{"compound": "Ca3Mg6Sb2NAs3", "space_group": "P31m", "method": "HSE06", "mean electron mass [electron masses]": 0.19}
{"compound": "Sn2S3Se", "system": "isolated sheet", "method": "r2SCAN-L", "mean electron mass [electron masses]": 0.38}
{"compound": "β-TeO3", "method": "r2SCAN", "mean electron mass [electron masses]": 0.52}
{"compound": "CsK2AsO4", "space_group": "I-42m", "method": "LDA", "mean electron mass [electron masses]": 0.42}
{"compound": "BaSrLaBiO6", "space_group": "Cm", "system": "on the lattice of BaSrLaTaO6", "method": "LDA", "mean electron mass [electron masses]": 0.49}
{"compound": "HgMg3Se3Te", "space_group": "P3m1", "method": "PBEsol", "mean electron mass [electron masses]": 0.10}
{"compound": "Cs2GeCl5Br", "space_group": "I4mm", "method": "r2SCAN", "mean electron mass [electron masses]": 0.62}
{"compound": "C16H12Te2", "space_group": "P2_1/c", "method": "r2SCAN+rVV10", "remark": "doubtful", "mean electron mass [electron masses]": 7.24}